Simulation summary

crystal; symmetry; method; cell volume per atom [Å^3/atom]
GaLiGe2N4; P21; DFT (r2SCAN); 11.0
FeO(SO4); P4/n; DFT (r2SCAN); 10.8
Mo2FeCdO8; I-4; r²SCAN+U; 11.8
Tl2OsCl6; I4/mmm; r²SCAN+rVV10; 25.3